Simulation summary

1. Sc3AlAsS3 (space group Immm): optB86b-vdW (remark: doubtful: it includes the strain energy of another functional's geometry) energy of mixing from Sc4AsS3 and Al4AsS3 in the I4/mmm structure 38.07 meV/atom
2. Zn2SiO4-III (space group Pnma), shear strain of +3% between the [001] and [010] directions: HSE06 hybrid DFT mean distance to the nearest neighbour 1.725 Å, shortest distance from O to its first shell of neighbours 1.627 Å, longest distance from O to its first shell of neighbours 1.633 Å
3. BaScSi (space group P4/nmm): r2SCAN meta-GGA resistivity from phonons at 300 K (in the basal plane) 91.53 μΩ cm, resistivity from phonons at 300 K (along c) 79.54 μΩ cm, electron-phonon coupling constant λ 0.645, electrons' mean free path at 300 K 2.796 nm
4. Ti2MoAl2 (space group Amm2): PET-OMAD-S (machine-learned potential) volume 15.6 Å³/atom